Computed values

HfS2 (space group Fd-3m), (111) surface, ending in half a plane of Hf over 4 S; DFT (r2SCAN); occupied surface-state level above the bulk VBM 0.17 eV; mean of the two principal surface stresses (tension positive) -0.4 N/m